PBEsol run on ordered Hf₀.₅Zr₀.₅O₂ (No. 11), (010) face, 3.6 Å film finished: average nearest-neighbor distance = 1.980 angstrom, slab thickness d between the centres of the outermost atoms = 1.921 angstrom, minimum nearest-neighbour distance = 1.978 angstrom
PBEsol run on RuTa (No. 166), (112̄0) face, 8.7 Å film finished: average nearest-neighbor distance = 2.631 angstrom, slab thickness d between the centres of the outermost atoms = 7.196 angstrom, minimum nearest-neighbour distance = 2.537 angstrom
PBE run on Zn, (10-10) film, about 12 Å thick, with Ga for the outermost Zn finished: average nearest-neighbor distance = 2.656 angstrom, distance from a substituted site to the nearest host atom in the film = 2.883 angstrom
PBE run on GePdPtSi (No. 26), (010) face, 18.5 Å film finished: average nearest-neighbor distance = 2.446 angstrom, slab thickness d between the centres of the outermost atoms = 17.18 angstrom, minimum nearest-neighbour distance = 2.350 angstrom
r2SCAN+D3(BJ) run on InTe (No. 187), sheet, 1 layer finished: average nearest-neighbor distance = 2.815 angstrom, vertical distance between the top and bottom atoms = 5.549 angstrom, unit-cell edge length a = 4.311 angstrom
PBEsol run on Ni3Sn (P63/mmc), (0001) surface, 8.4 Å film finished: average nearest-neighbor distance = 2.511 angstrom, slab thickness d between the centres of the outermost atoms = 6.623 angstrom, minimum nearest-neighbour distance = 2.480 angstrom
r²SCAN run on Os₂Si₂Th (No. 139), (100) face, 6.3 Å film finished: average nearest-neighbor distance = 2.525 angstrom, slab thickness d between the centres of the outermost atoms = 4.300 angstrom, minimum nearest-neighbour distance = 2.324 angstrom
PBE run on Ag, (001) film, about 10 Å thick, with Ni for the outermost Ag finished: average nearest-neighbor distance = 2.703 angstrom, vertical distance between the top and bottom atoms = 7.435 angstrom, distance from a substituted site to the nearest host atom in the film = 2.646 angstrom